Formula & Space group & Functional & Remark & net magnetic moment μ [μB/atom] \\
\hline
Cu$_6$GeSi & Fm$\bar{3}$m & r2SCAN meta-GGA & - & 0.0 \\
YTaFe2Ru2Sn2 & P-4m2 & r2SCAN meta-GGA & - & 0.0 \\
disilicon carbide (Si$_2$C) & Pna2$_1$ & r2SCAN meta-GGA & - & 0.0 \\
AlGeSe & R$\bar{3}$m & r2SCAN+D4 & - & 0.0 \\
thallium silver gallium telluride Tl$_4$AgGaTe$_4$ & P$\bar{4}$2m & r2SCAN meta-GGA & - & 0.0 \\
lanthanum bismuth aluminum sulfide LaBiAl$_2$S$_6$ & Pmn2$_1$ & r2SCAN meta-GGA & - & 0.0 \\
Sb2Se2S & Pnma & r2SCAN+rVV10 & - & 0.0 \\
CrTe2Zn & I-42d & r2SCAN meta-GGA & - & 1.0 \\
sodium lead nickel oxide Na$_2$PbNiO$_4$ & I2$_1$2$_1$2$_1$ & r2SCAN+U & the magnetic order is undecided & 0.1 \\
RuN3F2 & C2/m & r2SCAN+rVV10 & - & 0.0 \\
Ag6Sn & R-3m & r2SCAN meta-GGA & - & 0.0 \\
Sb2Se3 & P21/m & r2SCAN+rVV10 & - & 0.0 \\
Ag$_4$Ni$_2$(TeO$_6$)(TeO$_3$) & Cm & r2SCAN+U & - & 0.0 \\
scandium oxide Sc$_6$O$_5$ & C2/m & r2SCAN meta-GGA & - & 0.0 \\
LiSi$_3$As$_3$ & Cmc2$_1$ & r2SCAN+rVV10 & - & 0.0 \\
iridium boride Ir$_3$B & R$\bar{3}$c & r2SCAN meta-GGA & - & 0.0 \\
NaCaTiTaO$_6$ & Pc & r2SCAN meta-GGA & - & 0.0 \\
copper gallium vanadium oxide Cu$_3$Ga$_2$VO$_6$ & C2/m & r2SCAN+U & - & 0.0 \\
lead zirconate titanate 50/50 (Pb$_2$ZrTiO$_6$) & R3m & r2SCANh & - & 0.0 \\
strontium magnesium zinc nitride SrMgZnN$_2$ & P3m1 & r2SCAN meta-GGA & - & 0.0 \\
PdGeS & P2$_1$3 & r2SCAN+rVV10 & - & 0.0 \\
strontium lanthanum oxide Sr$_{21}$La$_6$O$_{26}$ & Immm & r2SCAN meta-GGA & - & 0.0 \\
LiNiO4Sb & Pmc2_1 & r2SCAN+U & - & 0.0 \\
YGe2Si6O & R-3m & r2SCAN meta-GGA & - & 0.0 \\
KBaFeWO$_5$F & Imm2 & r2SCAN+U & - & 0.0 \\
ZnGeSb$_2$ & P$\bar{4}$2c & r2SCAN+rVV10 & - & 0.0 \\
(NH$_4$)$_2$PbBiTe$_2$F$_3$ & R3m & optB86b-vdW & - & 0.0 \\
Y$_2$Hg$_9$Ge$_4$F$_{24}$ & P$\bar{1}$ & r2SCAN+D4 & - & 0.0 \\
Na-Li-Bi compound NaLi$_2$Bi & Fm$\bar{3}$m & r2SCAN+rVV10 & - & 0.0 \\
AgGa$_3$As$_2$S$_2$ & Pmc2$_1$ & HSE06 hybrid DFT & - & 0.0 \\
NaPbBiTe3 & Imm2 & r2SCAN meta-GGA & - & 0.0 \\
Er-Hg-Sn compound ErHgSn & P6$_3$mc & r2SCAN meta-GGA & 4f moments left out & 0.0 \\